Task: estimate the r²SCAN ΔSCF on HSE06 geometries result for an Al atom (bonded to 5 O at 1.83 to 1.94 Å; 3.7 Å from the defect's centre; 3.6 Å into the amorphous Al2O3 from the interface) at an O vacancy with added 2 H (charge +2; 0.1 Å into the amorphous Al2O3 from the interface) in a stack of amorphous Al2O3 on amorphous InGaZn4O7 (remark: atoms' shifts narrowly missed their lab check; one small model of the interface; includes a wider rearrangement of the stack; atoms move off their sites; the frozen core made Al's shifts 12% off in test molecules).
Answer: ΔBE(Al 2p) vs. the interior mean of defect-free amorphous Al₂O₃ 1.53 eV

Q: What does r²SCAN ΔSCF give for a N_Al center in w-aluminium nitride (charge +2, atom: Al with 4 N at 1.85 to 2.05 Å, 3.1 Å from the defect) (remark: such values missed their lab check, which had only other elements)?
A: The Al 2p core-level shift relative to the perfect crystal is 1.23 eV, the initial-state term of ΔEB(Al 2p) (defective minus perfect crystal) is 1.25 eV and the screening contribution to the Al 2p binding-energy shift with respect to the pristine crystal is -0.02 eV.